First-principles data

Q: What does PET-OMAD-S (machine-learned potential) give for Y substituting for Ti (site 3 of 3) in Be4HfTi3Si4 in P2/m (1 in 6)?
A: The substitutional energy is 0.4 eV.

Q: What does PET-OMat-S+D3(BJ) (machine-learned potential) give for N substituting for Se (site 1 of 3) in nevskite (BiSe) in P-3m1 (1 in 18)?
A: The substitutional energy is 2.2 eV.

Task: estimate the revPBE result for the (100) face of SiHfO$_4$ in P4/nbm (7.5 Å thick film).
Answer: EA 3.2 eV

Task: estimate the vdW-DF-C09 result for the (110) surface of ScVSi4 in F222 (8.4 Å film) (remark: doubtful: it includes the strain energy of another functional's geometry).
Answer: surface energy per unit area 2.3 J m-2